Calculated properties

We ran HISS on a peroxide center from intrinsic hole trapping (q = +2) in amorphous indium-gallium-zinc oxide with a metal atom ratio of 2:1:1 (on atoms within a few Å of an O site at the top of the valence band, originally bonded to Ga at 1.94 Å, Zn at 1.95 Å, In at 2.06 Å, Fermi level at the conduction band minimum, against the perfect film) (remark: a learned potential made the glass; not checked against measurements, and a related check on crystals missed; one site in one model) and found that its E$_f$ (q = +2) is 3.64 eV.